Formula & Symmetry & System & Functional & Result & expt. \\
\hline
tetragonal ordered Ta0.5Nb0.5Ru & P4/mmm & - & r2SCAN+rVV10 & N(E) within ~0.2 eV of E_F 0.818 states/eV per atom; mean Fermi velocity ⟨v_F⟩ 4.083 10⁵ m/s & - \\
indium phosphide (InP) & - & at 6 GPa & PBE & electron effective mass 0.08 m0 & InP (F-43m) at ambient pressure: electron mass 0.078 m_e (Γ valley) \\